Crystal, Case, Functional, Remark, Optical permittivity perpendicular to c, Optical permittivity along c
wurtzite Zn0.67Mg0.33O with Na on 8.33% of the cation sites and compensating vacancies on 4.17% of the O sites, "zero pressure, one Zn28Mg16Na4O46 SQS", DFT-PBEsol, the same calculation in r2SCAN+rVV10 missed its lab check, 4.00, 4.08
wurtzite GaN with Mg on 16.7% of the cation sites and Ti on 16.7% of the cation sites, "(0001) film at +2% biaxial strain, one quasi-random Ga32Mg8Ti8N48 cell", r²SCAN+rVV10, this method missed its lab check, 5.90, 6.09
wurtzite GaN with Ca on 25% of the cation sites and Nb on 12.5% of the cation sites, "stress-free, one quasi-random Ga30Ca12Nb6N48 cell", hybrid DFT (HSE06), the same calculation in r2SCAN+rVV10 missed its lab check, 5.52, 5.36